| formula | symmetry | system | functional | result |
|---|---|---|---|---|
| La4Zn2O(001) surface | I4/mmm | 21.8 Å thin film | PBEsol | surface energy 0.7 J/m² |
| calcium nitride | R-3c | Ag_Ca, substitution level 1/18 | r2SCAN+D3(BJ) | net spin moment of the cell 1 μB; largest spin moment on one atom 0.207 μB |